The reaction Ru(EtCp)(NC4H4) → C11H12NRu* + H* (by C-H scission, on the surface's metal atoms; Ru(EtCp)(NC4H4) = (ethylcyclopentadienyl)(pyrrolyl)ruthenium) at a full inhibitor layer of aniline (bound by aniline → C6H6N* + ½ H2; 4.5 per nm²) on clean TiN(100) (1.78 nm² supercell, gas pressure 10 Pa) was studied in transition-state theory on r²SCAN+rVV10 (remark: not checked against measurements; from a constrained structure, not a true saddle; the inhibitors move aside, over an unknown barrier; with estimated vibrations), where its log10 of the reactive sticking probability at 250 °C equals -44.2.